Calculations on the gas-phase dissociation TaMe3⁺ → TaMe2⁺ + CH3 with ωB97M-V//ωB97X-D3(BJ) (remark: not checked against measurements) yield an energy change on dissociation at 0 K of 3.55 eV. Calculations on thermal ALD of IrSi on Si-terminated IrSi(011) (axes b < a < c) from Ir(acac)(CO)2, then SiCl4, then H2 (doses: 10 Pa for 2 s then 100 Pa for 10 s then 100 Pa for 10 s, with 5 s purges, acac: acetylacetonate) with a mean-field microkinetic model on optB88-vdW//rev-vdW-DF2 (worse than guessing on published processes) (remark: this model missed its lab check; growth from the precursor alone may be false; the precursor already loosens a ligand as it lands; the model has no sink for the precursor's carbon, so any that stays limits growth; saturation is unsure, as dense layers rebuild the surface; self-limited growth, off the film's composition) yield a net Ir atom uptake per ALD cycle at 300 °C of 6.2 atoms/nm², a net Si atom uptake per ALD cycle at 300 °C of 0.23 atoms/nm², a net Ir atom uptake per ALD cycle at 400 °C of 29 atoms/nm² and a net Si atom uptake per ALD cycle at 400 °C of 0.99 atoms/nm². With PBE0-D3(BJ), we obtain for the gas-phase reaction NH2CH2CH2NH2 → CH2CH2NH2 + NH2 (remark: not checked against measurements) an enthalpy of reaction at 298 K of 352.7 kJ mol⁻¹ and a ΔS_reaction (T = 298 K, P = 1 bar) of 175 J/(mol K). With RPA@PBEsol//r²SCAN+rVV10, we obtain for NH3 on β-Si3N4(0001) (6.0 Cl/nm², 6.0 NH/nm²) (coverage 0.67 × 10¹⁴ cm⁻², molecular state) (remark: not checked against measurements) an adsorbate binding energy Eb (more negative = stronger binding) of -0.14 eV. With dielectric-dependent range-separated hybrid r²SCAN, we obtain for an adatom of H on free-standing monolayer GaSe (remark: the same atoms are lower as another defect; one charge is never the lowest in HSE06 (negative U); such values missed their lab check) a charge-state transition level (+/0) referenced to the VBM of 2.25 eV, a charge-state transition level (+/0) under the CBM of 1.49 eV, a (+1/0) transition level referenced to vacuum of -4.55 eV, a charge-state transition level (0/-) referenced to the VBM of 2.24 eV, a charge-state transition level (0/-) under the CBM of 1.50 eV and a (0/-1) transition level referenced to vacuum of -4.56 eV. Calculations on CH3F_ads → CH3_ads + F_ads on silicon-terminated tetragonal WSi2(112) with r²SCAN+rVV10//rev-vdW-DF2 (remark: the same calculation in rev-vdW-DF2 missed its lab check) yield an intrinsic activation energy of the surface step, from the adsorbed reactant of 0.43 eV and a transition-state energy relative to the gas-phase reactant of 0.20 eV. Calculations on hexagonal B2Re ((0001) surface orientation, [11-20] transport direction, no grain boundaries, purely diffuse surface scattering) with r²SCAN + a Boltzmann size-effect model (remark: not checked against measurements; its bulk resistivity comes from a calculation that missed its lab check) yield a square-wire resistivity at 295 K and 5 nm linewidth of 44.1 μΩ cm, a square-wire resistivity at 295 K and 10 nm linewidth of 28.3 μΩ cm and a square-wire resistivity at 295 K and 20 nm linewidth of 20.2 μΩ cm. With r²SCAN+rVV10, we obtain for a free-standing (111) film of 3 cation layers cut from monoclinic (P21/c) Hf0.5Zr0.5O2 (Hf and Zr in alternate planes, with 4 × (O replaced by 2 F) on each face per 49 Å² cell) (remark: not checked against measurements; the k-mesh can miss a band edge) a two-surface average ionization energy (IE) of 10.04 eV, an electron affinity referenced to the mean vacuum level of the two surfaces of 5.33 eV and a calculated bandgap (counting any surface states) of 4.7 eV.